We ran CAM-B3LYP on As4 Ga2 In6 P1 Sb3 (Fmm2) (remark: doubtful: it includes the strain energy of another functional's geometry) and found that its alloy formation enthalpy from the Pmm2 parent compounds In<sub>3</sub>GaAs<sub>2</sub>Sb<sub>2</sub> and In<sub>3</sub>GaAs<sub>2</sub>P<sub>2</sub> is 4.994 meV/atom.
We ran HSE06 on As2 Ga1 In3 P1 Sb1 (C2) (remark: doubtful: it includes the strain energy of another functional's geometry) and found that its alloy formation enthalpy from the Pmm2 parent compounds In<sub>3</sub>GaAs<sub>2</sub>Sb<sub>2</sub> and In<sub>3</sub>GaAs<sub>2</sub>P<sub>2</sub> is 7.057 meV/atom.